ωB97M-V//ωB97X-D3(BJ) gives the reactant-side complex in the gas-phase protolytic ligand exchange Ti(CH3)Cl3 + (CH3)3CNH2 → Ti((CH3)3CNH)(CH3)Cl2 + HCl (in the singlet electronic state) (remark: not checked against measurements) a ΔH(298 K) relative to separated reactants of -68.6 kJ/mol.